Simulation summary

Q: What does HSE06 give for hydrogen interstitial (H_i) in amorphous In-Ga oxide with In:Ga = 2:1 (avg. over sites) (remark: a learned potential made the glass; not checked against measurements)?
A: The minimum single-hop proton migration barrier to another O, q = +1 is 0.74 eV.

Q: What does HSE06 give for an O vacancy occupied by a single H atom in amorphous In-Ga-Zn-O (In:Ga:Zn = 1:4:1) (average over 5 sites with 3 Ga around the site) (remark: a learned potential made the glass; not checked against measurements)?
A: The minimum one-step migration barrier of H from a metal cation to a lattice oxygen, giving OH, in the +1 charge state is 1.36 eV.

Task: estimate the HISS result for interstitial H in amorphous InGaZnO4 of low density (5.24 g/cm³) (mean over sites) (remark: a learned potential made the glass; not checked against measurements; in r2SCAN it would probably ionise first at some sites; a larger cell would probably lower r2SCAN's barrier at some sites).
Answer: minimum one-step migration barrier of H from a metal cation to a lattice oxygen, giving OH, in the -1 charge state 1.34 eV

Task: estimate the HSE06 result for H_i defect in amorphous In-Ga-Zn oxide, cation ratio In:Ga:Zn = 5:1:3 (avg. over sites) (remark: a learned potential made the glass; not checked against measurements; in r2SCAN it would probably ionise first at some sites; a larger cell would probably lower r2SCAN's barrier at some sites).
Answer: E_a,min of a single metal-to-metal H hop, q = -1 0.78 eV

Task: estimate the DD-PBE0 result for the V_O-2H complex in a-InGaO with In:Ga = 3:1 (avg. over sites) (remark: a learned potential made the glass; not checked against measurements; in r2SCAN it would probably ionise first at some sites; a larger cell would probably lower r2SCAN's barrier at most sites).
Answer: metal-to-oxygen transfer barrier for one of two metal-bound H (lowest single hop, giving M–H and OH, charge state 0) 1.18 eV

Q: What does DD-PBE0 give for O-vacancy defect in an a-Ga-Zn-O film composition of Ga:Zn = 5:1 (atomic) (avg. over sites) (remark: a learned potential made the glass; not checked against measurements; in r2SCAN it would probably ionise first at most sites; a larger cell would probably lower r2SCAN's barrier at most sites)?
A: The lowest single-hop barrier, charge 0, vacancy moving is 2.12 eV.

Task: estimate the HISS result for amorphous In-Zn-O (In:Zn = 1:1) containing one interstitial H2 molecule (mean over sites beside voids) (remark: a learned potential made the glass; not checked against measurements).
Answer: lowest single-hop barrier for H2 dissociation into a metal-bound H and a hydroxyl in charge state 0 0.51 eV and lowest single-hop migration barrier of H2 in charge state 0 1.07 eV

Q: What does HSE06 give for H_i defect in amorphous In-Ga-Zn oxide, cation ratio In:Ga:Zn = 3:1:1 (average of 4 sites where the hydroxyl oxygen has 2 In and 1 Zn neighbors) (remark: a learned potential made the glass; not checked against measurements)?
A: The minimum single-hop proton migration barrier to another O, q = +1 is 0.60 eV.